First-principles data

1. amorphous indium zinc oxide with an atomic In:Zn ratio of 2:1, O atom (neighbours Zn at 1.92 Å (which has 3 O), In at 2.06 Å (6 O), In at 2.09 Å (4 O); 2.63 Å from the defect) at an O vacancy (charge +2; the missing O was bonded to 3 In; nearest metals In at 2.4 Å, In at 2.5 Å, Zn at 2.8 Å, In at 3.2 Å and In at 3.4 Å): r2SCAN with half a core hole (remark: such values missed their lab check; a learned potential made the glass) change in oxygen K-edge X-ray absorption onset energy from that of the same atom without the defect 0.05 eV, O K-edge XANES centroid shift (same atom, with defect minus without) -0.25 eV
2. amorphous InGaZnO4 (cooled at 270 K/ps), O atom (neighbours Ga at 1.85 Å (which has 4 O), In at 2.11 Å (5 O), In at 2.13 Å (5 O); 2.42 Å from the defect) at an O vacancy (charge +2; the missing O was bonded to 1 In, 1 Ga and 2 Zn; nearest metals Ga at 2.2 Å, In at 2.4 Å, Zn at 2.7 Å, Zn at 2.9 Å and Ga at 3.3 Å): r2SCAN with half a core hole (remark: such values missed their lab check; a learned potential made the glass) change in oxygen K-edge X-ray absorption onset energy from that of the same atom without the defect 0.38 eV, O K-edge XANES centroid shift (same atom, with defect minus without) -0.59 eV
3. amorphous indium gallium oxide with an atomic In:Ga ratio of 1:2, O atom (of a hydroxyl; neighbours Ga at 1.85 Å (which has 4 O), In at 2.35 Å (6 O), In at 2.49 Å (6 O); H at 1.013 Å; 1.01 Å from the defect) at interstitial H (charge +1; as a hydroxyl; nearest metals Ga at 2.4 Å, In at 2.8 Å, Ga at 2.8 Å, In at 3.0 Å and Ga at 3.1 Å): r2SCAN with half a core hole (remark: such values missed their lab check; a learned potential made the glass) change in oxygen K-edge X-ray absorption onset energy from that of the same atom without the defect 2.04 eV, O K-edge XANES centroid shift (same atom, with defect minus without) 1.47 eV